Computed values

Re at the Σ13 (510)[001] STGB in bcc Mo, substituting for Mo 3.5 Å from the boundary plane, one solute atom per 0.76 nm²
functional: r2SCAN
remark: this method missed its lab check
energy of the segregated solute minus that of the solute on a substitutional site in bulk Mo: 0.03 eV